Calculated properties

Calculations on HCl-mediated Si–O bond scission in the SiO₂ model cluster Si(OSiH₃)₂(OH)-OSiH₃ in water (direct mechanism with no adduct intermediate, 3 additional explicit waters, preformed etchant complex at 1 mol/L) with PBE0-D3(BJ)/SMD//B3LYP-D4 (remark: this method missed its lab check) yield a Gibbs energy barrier at 25 °C (largest rise from the reactants or any minimum reached first) of 95.5 kJ/mol and a log10 of the Eyring rate per bond in s⁻¹ (25 °C, 1 mol/L of preassociated etchant) of -3.9.
With r2SCAN+rVV10, we obtain for the etch step (*Si)3SiH + HF(g) → (*Si)2SiHF + *SiH (HF breaking the Si-Si back bond) on H-terminated Si(111) with one H per top-layer Si atom (A = 1.15 nm² per surface cell) (remark: not checked against measurements) an adsorption energy before reaction (negative if bound) of -0.14 eV and a reaction energy (from the separated reactants to the product) of -0.32 eV.
With scalar-relativistic r2SCAN, we obtain for an isolated pair of neutral Nb and Au atoms (lowest electronic state found, relative to the separate atoms) (remark: not checked against measurements) an interaction energy (1.4 Å apart) of 40.13 eV, an interaction energy (1.5 Å apart) of 25.12 eV, an interaction energy (1.6 Å apart) of 15.35 eV, an interaction energy (1.8 Å apart) of 4.612 eV, an interaction energy (2 Å apart) of -0.104 eV and an interaction energy (2.2 Å apart) of -2.066 eV.
Calculations on interstitial H paired with the O self-interstitial in monoclinic ZnGaInO₄ [P2/m] (cation-ordered structure, lowest-energy configuration for each charge state) with r²SCAN (remark: not checked against measurements) yield a transition level above valence band (+1/-1) of 0.95 eV, a pressure coefficient of the transition level's height above the valence band (+1/-1) of -10 meV/GPa and a pressure coefficient of the transition level's depth below the conduction band (+1/-1) of 30 meV/GPa.
Calculations on the aqueous oxidation of the Si-H bond of SiH-H on an edge of a ten-atom cage cut from silicon and capped with H, as on a (100) face (a cluster model of silicon) by peracetic acid (reactants plus 3 explicit H2O, etchant conc. 1 M, multistep oxidative route) with PBE0-D3(BJ)/SMD//B3LYP-D4 (remark: this method missed its lab check; the change with temperature is unreliable) yield a log10 of the Eyring rate per bond in s⁻¹ (80 °C, 1 mol/L of etchant) of -5.7.
With r²SCAN, we obtain for an O atom (bonded to 3 In and 1 Ga at 1.97 to 2.40 Å) in amorphous 5:1:3 indium-gallium-zinc oxide (defect-free quenched configuration #4) (remark: such values missed their lab check; a learned potential made the glass) a quadrupole coupling C_Q of ¹⁷O of -2.53 MHz and a field-gradient asymmetry η of 0.59.
Calculations on gaseous GaMe2(SiCl3) (name: dimethyl(trichlorosilyl)gallium) with binary-encounter-Bethe (BEB) theory on Hartree-Fock orbitals with an ωB97M-V threshold (remark: not checked against measurements) yield a total electron-impact ionization cross section at 70 eV of 20.4 Å², a total electron-impact ionization cross section at 100 eV of 19.7 Å², a total electron-impact ionization cross section at 200 eV of 15.5 Å², a total electron-impact ionization cross section at 500 eV of 9.08 Å² and a total electron-impact ionization cross section at 1000 eV of 5.55 Å².
Calculations on an extra H atom in amorphous Ru50Ta50 (mean over cells, at the most stable site) with r²SCAN (remark: a learned potential made the glass) yield a distance from H to the nearest host atom of 1.95 Å and a coordination number of H of 4.